Simulation summary

formula & case & functional & remark & result \\
\hline
w-aluminium nitride & titanium-on-aluminum substitution neighboring a zirconium-on-aluminum substitution, charge 0, spin 1, about Cs symmetry, nucleus: Al with 4 N at 1.88 to 1.92 Å, 3.0 Å from the atom with the most spin & HSE06 & the ground state is unsure & aluminum-27 nuclear quadrupole coupling eQV_zz/h 4.11 MHz; EFG asymmetry (Vxx − Vyy)/Vzz 0.76; atomic spin population (Voronoi partitioning) 0.010 electrons; Ns↑ − Ns↓ in the atom's PAW sphere 0.002 electrons; p contribution to the site's PAW-sphere spin magnetisation 0.002 electrons; atomic d spin population ρd (PAW sphere) 0.002 electrons \\
α-aluminum(III) oxide & carbon-on-oxygen substitution neighboring a magnesium-on-aluminum substitution, charge 0, spin 1/2, about C1 symmetry, nucleus: Al with 6 O at 1.83 to 1.98 Å, 2.88 Å from the atom with the most spin & PBEsol on HSE06 geometries & the sign means little, as η is near 1 & aluminum-27 nuclear quadrupole coupling eQV_zz/h 3.59 MHz \\